When the reaction HfCl4 → HfCl3* + Cl* at a full inhibitor layer of 2,2,6,6-tetramethyl-3,5-heptanedione (enol) (bound by Hthd + OH* → C11H19O2* + H2O; 1.7 per nm²), less one molecule per cell, on amorphous HfO2 with 6.7×10¹⁴ OH/cm² (A = 1.19 nm² per cell) is calculated with r²SCAN+rVV10 (remark: one patch of a glass that a learned potential made), the Bader charge of the reacting O atom at the transition state is -1.38 e and the Bader charge of the reacting Cl atom at the transition state is -0.70 e.
When the reaction O-H* + Ru(EtCp)2 → O-Ru(EtCp)* + EtCpH (Ru(EtCp)2 = bis(ethylcyclopentadienyl)ruthenium) at a full inhibitor layer of butyl(dimethylamino)dimethylsilane (bound by SiMe2(nBu)(NMe2) + H* → SiC6H15* + C2H7N; 2.1 per nm²), less one molecule per cell, on amorphous SiO2 with 4.1×10¹⁴ OH/cm² (A = 1.45 nm² per cell) is calculated with r²SCAN+rVV10 (remark: an unconfirmed saddle; one patch of a glass that a learned potential made; the slab has a lower form), the Bader charge of the reacting O atom at the transition state is -1.57 e, the Bader charge of the reacting H atom at the transition state is 0.20 e, the Bader charge of the reacting Ru atom at the transition state is 0.80 e and the Bader charge of the reacting C atom at the transition state is -0.10 e.
We ran r²SCAN+rVV10 on the reaction O-H* + MoO2Br2 → O-MoO2Br* + HBr on amorphous Al2O3 with 7.2×10¹⁴ OH/cm² (A = 1.11 nm² per cell) (remark: one patch of a glass that a learned potential made; other bonds change too; the slab has a lower form) and found that its Bader charge of the reacting O atom at the transition state is -1.27 e, its Bader charge of the reacting H atom at the transition state is 0.49 e, its Bader charge of the reacting Mo atom at the transition state is 2.52 e and its Bader charge of the reacting Br atom at the transition state is -0.59 e.